Calculated properties

Q: What does PBEsol give for a neutral Ge vacancy in SiGe (Imm2) (under +1.2% of biaxial strain in the (110) plane, 32-atom cell)?
A: The average nearest-neighbor outward relaxation at the defect site is -0.364 angstrom and the maximum host-atom displacement Δr_max is 0.516 angstrom.

Task: estimate the LDA result for a sheet of WReS4 (Cm) (1 layer).
Answer: electronic density of states near the Fermi level (within about 0.2 eV) 0.487 states/eV per atom